{"compound": "MnGa", "space_group": "P2₁3", "system": "at 15 GPa", "method": "DFT (PBEsol)", "net magnetization [μB per atom]": 0.81}
{"compound": "InBN₂", "space_group": "P4̄m2", "system": "-1.5% [001] uniaxial strain", "method": "DD-RSH-CAM", "calculated E_g [eV]": 2.13}
{"compound": "In₅GaAs₃PSb₂", "space_group": "P1", "system": "biaxial ε_∥ = +1.2%, (010) plane", "method": "PET-MAD-S 1.6 (machine-learned potential)", "atomic volume [Å^3/atom]": 29.3}
{"compound": "KScZr₂O₆", "space_group": "Imm2", "method": "hybrid DFT (HSE06)", "atomic volume [Å^3/atom]": 12.9}
{"compound": "HfTi₃Al₂", "space_group": "P3̄m1", "method": "r2SCAN-L", "DOS within ~0.2 eV of E_F [states/eV per atom]": 1.013}
{"compound": "Rb₃TaS₂Se₂", "space_group": "Fmm2", "method": "hybrid DFT (HSE06)", "calculated E_g^dir [eV]": 3.292}
{"compound": "CoPt3Si8", "space_group": "Pm-3m", "method": "r2SCAN+rVV10", "calculated E_g [eV]": 0.00}
{"compound": "NaZn2AlSe3S", "space_group": "Cm", "method": "hybrid DFT (HSE06)", "VRH shear modulus G [GPa]": 19.53, "modulus of elasticity (Hill average) [GPa]": 52.14, "highest zone-center phonon frequency of the computed cell [1/cm]": 421.9, "ν_H": 0.335, "polycrystalline P-wave velocity [km s⁻¹]": 4.482, "polycrystalline shear wave velocity [km s⁻¹]": 2.235}
{"compound": "Ti₂VMo₉", "space_group": "Immm", "method": "DFT (PBEsol)", "formation energy from the elements [eV per atom]": -0.12}
{"compound": "InGa2P2As", "space_group": "I-4m2", "method": "DFT (PBEsol)", "softest optical mode frequency at q = 0 (negative if unstable) [1/cm]": 69.47}
{"compound": "Hf₃TiC₄", "space_group": "Pmmm", "method": "LAK", "remark": "doubtful: it includes the strain energy of another functional's geometry", "formation energy from the elements [eV per atom]": -1.01}
{"compound": "KBaAs", "space_group": "P6₃/mmc", "method": "DFT (r2SCAN)", "directionally averaged hole effective mass (harmonic mean) [m₀]": 0.244}
{"compound": "LuCuSe₂", "space_group": "R3̄m", "method": "DFT (r2SCAN)", "calculated E_g [eV]": 1.82}
{"compound": "AlHfZn", "space_group": "I4mm", "system": "lattice fixed to that of MgHfZn", "method": "DFT (LDA)", "DOS within ~0.2 eV of E_F [states/eV per atom]": 0.554, "mean magnitude of the group velocity on the Fermi surface [10⁵ m/s]": 5.025}
{"compound": "In5Ga2Sb7", "space_group": "I-4m2", "method": "SG4", "remark": "doubtful: it includes the strain energy of another functional's geometry", "formation energy from the elements [eV per atom]": -0.02}
{"compound": "ZrSn₂S₂Se₄", "space_group": "C2/m", "method": "r2SCAN+D3(BJ)", "remark": "doubtful", "directionally averaged hole effective mass (harmonic mean) [m₀]": 0.391}
{"compound": "TaGe", "space_group": "I4₁md", "system": "lattice fixed to that of TaP", "method": "DFT (r2SCAN)", "avg. NN distance r_NN [angstrom]": 2.513, "⟨d_NN⟩ (Ge site, 6-fold coordination) [angstrom]": 2.531}
{"compound": "PbB2GeO6", "space_group": "R-3", "method": "DFT (PBEsol)", "remark": "without LO-TO splitting", "ω_max(Γ) [1/cm]": 1219}
{"compound": "Co2GaGe2", "space_group": "P-3m1", "method": "DFT (PBEsol)", "atomic volume [Å^3/atom]": 13.4}
{"compound": "Cd₂HfSnO₆", "space_group": "R3", "system": "biaxial ε_∥ = -3%, (0001) plane", "method": "DFT (PBEsol)", "calculated E_g [eV]": 2.08}
{"compound": "HfFe₄Pd", "space_group": "F4̄3m", "system": "+4.5% shear deformation between [110] and [001]", "method": "DFT (PBEsol)", "remark": "without LO-TO splitting", "ω_max(Γ) [1/cm]": 376}
{"compound": "TiCu₂Ga", "space_group": "P4/mmm", "method": "DFT (r2SCAN)", "ρ_0λ within the basal plane [10⁻¹⁶ Ω m²]": 10.07, "c-axis resistivity–mean free path product [10⁻¹⁶ Ω m²]": 4.990, "relative energy E_rel (reference: Fm3̄m structure) [meV per atom]": 105.2}
{"compound": "Be2Zn5S4Se3", "space_group": "R3m", "method": "B3LYP", "calculated E_g [eV]": 3.16}
{"compound": "Li₂GeS₃", "space_group": "Imm2", "method": "DFT (PBEsol)", "atomic volume [Å^3/atom]": 19.8}